Computed values

formula; space group; case; method; surface energy [J/m2]
ZrTiO4; C2/m; (100) surface, 10.3 Å film; SevenNet-l3i5 (machine-learned potential); 1.04
InAlBi2(010) surface; Amm2; 12.1 Å thick; PBEsol; 0.38